DFT results

Calculations on a Hf atom (bonded to 3 N and 5 C, and to O of the surface) of intact adsorbed HfCp(NMe2)3 on amorphous HfO2 surface with OH at an areal density of 6.7 nm⁻² (coverage 0.84 per nm²) with HSE06 ΔSCF on r²SCAN+rVV10 geometries (remark: its lab check passed, but had no case like this; one small patch, and a learned potential made the glass; its calibration, in a metal, may not carry over; at best metastable, as a reacted form is lower; a bond of the surface opens; less sure for a transition metal in a compound) yield a core-level Hf 4f7/2 binding energy (from the vacuum level of the adsorbate-free surface, calibrated to one measured line) of 20.62 eV.